1. nickel at the Σ3 (112)[1-10] symmetric tilt grain boundary in fcc rhodium, 0.71 nm² per solute atom: PBEsol (remark: the same calculation in r2SCAN missed its lab check) segregation energy at the most stable site, relative to a substitutional site in bulk Rh (negative = favorable segregation) -0.18 eV
2. Ge at the Rh(111)/TiN(111) coincidence interface with N-terminated TiN, one solute atom per 1.00 nm², with TiN strained -0.4% and -0.4% to fit a 16:13 surface-cell match at 13.9° rotation: PBEsol (remark: not checked against measurements; an idealized interface, with no sites tried inside the TiN) segregation energy at the most stable site, relative to a substitutional site in bulk Rh (negative = favorable segregation) -0.18 eV
3. In at the Rh(111)/α-Al2O3(0001) coincidence interface with Al-terminated α-Al2O3, most open Rh site substituted (one solute per 0.75 nm²), 3:1 commensurate cells, misorientation 30°, Al2O3 strains -2.2% and -2.2%: r²SCAN (remark: not checked against measurements; an idealized interface, with no sites tried inside the Al2O3; the cell's two interfaces act on each other across the thin layer; a lower structure may exist; a lower, rearranged form isn't counted; the host has moments that may be an artifact) solute segregation energy, referenced to a substitutional site in bulk Rh (negative values favour segregation) -0.28 eV